Formula  Symmetry  Case  Method  Result
SrPb3Br8  #166  -  HSE  calculated Eg (1L) 3.89 eV
NbSe2  #187  layer: kind 1 of 3  HSE  calculated Eg (1L) 0.50 eV
C8H4O4Sn  #5  -  HSE  calculated Eg (1L) 3.47 eV
Y3AlC3  #51  -  r2SCAN+rVV10  calculated Eg (1L) 0.00 eV
VS2  P63mc  -  HSE  calculated Eg (1L) 0.90 eV
AcBrClF  #160  -  HSE  calculated Eg (1L) 6.10 eV
TlF  #129  -  HSE  calculated Eg (1L) 4.49 eV
C12H12Eu2O16  P-1  -  HSE  calculated Eg (1L) 2.81 eV
BaOs2F12  P-1  -  r2SCAN+rVV10  calculated Eg (1L) 2.21 eV; calculated Eg (monolayer, with SOC) 1.83 eV
In2TiF6  C2/m  -  HSE  calculated Eg (1L) 3.18 eV
CdHfCl6  #163  -  r2SCAN+rVV10  calculated Eg (1L) 4.24 eV; calculated minimum direct band gap of the monolayer 4.30 eV; calculated Eg (monolayer, with SOC) 4.22 eV
NbSe2I2  #12  -  HSE  calculated Eg (1L) 1.99 eV
Sb4O5Cl2  #14  -  HSE  calculated Eg (1L) 4.23 eV
CoSb2F12  P-1  -  HSE  calculated Eg (1L) 4.85 eV
ThHSI  #160  -  r2SCAN+rVV10  calculated Eg (1L) 3.56 eV; calculated minimum direct band gap of the monolayer 3.80 eV
Mn2TiSe6  #12  -  r2SCAN+rVV10  calculated Eg (1L) 0.06 eV